First-principles data

amorphous InGaZnO4 cooled from the melt at 3 K/ps, Zn atom (bonded to 4 O; 3.39 Å from the defect) at interstitial H (charge -1; as H on metal; nearest metals Zn at 1.6 Å, In at 1.8 Å, In at 3.4 Å, In at 3.4 Å and Zn at 3.4 Å) by DFT-r2SCAN (remark: such values missed their lab check; a learned potential made the glass; usually not the lowest form at this charge; includes a lasting rearrangement of the glass; the sign means little, as η is near 1) -> ⁶⁷Zn C_Q 18.9 MHz, electric field gradient asymmetry parameter 0.94
amorphous 1:3:6 indium-gallium-zinc oxide, Zn atom (with a share of the trapped electrons; neighbours O at 2.02, 2.03 and 2.22 Å; nearest metal Zn at 2.36 Å; 3.41 Å from the defect) at interstitial H (charge -1; as a hydroxyl; nearest metals Zn at 2.5 Å, Zn at 2.5 Å, Zn at 2.6 Å, Zn at 2.8 Å and Zn at 3.0 Å) by LAK on r2SCAN geometries (remark: such values missed their lab check; a learned potential made the glass; it may ionize in a larger cell; metals trap two of the electrons, and in HSE06 such forms are almost never as stable as charge +1) -> ⁶⁷Zn C_Q -24.5 MHz, electric field gradient asymmetry parameter 0.71